| Compound | Space group | Theory | Enthalpy of formation [eV atom⁻¹] |
|---|---|---|---|
| La4NbZrO10 | Amm2 | r²SCAN | -3.52 |
| MoSn3S7Te | P3m1 | vdW-DF3-opt2 | -0.43 |